According to PBEsol, Cu2La2SrBaS6 (space group Amm2, orthorhombic) (remark: doubtful: the cell and its end members may not have kept one structure) has an excess enthalpy over a mechanical mixture of Cmcm BaLaCuS3 and Cmcm SrLaCuS3 of 3.360 meV per atom.